Simulation summary

| crystal | symmetry | functional | formation energy from the elements [eV/atom] |
|---|---|---|---|
| Hf$_3$Rh$_2$Cu | P4/mmm, #123 | DFT-HSE06 | -0.70 |
| Hf2Rh2AsP | P-4m2 | DFT-PBEsol | -0.99 |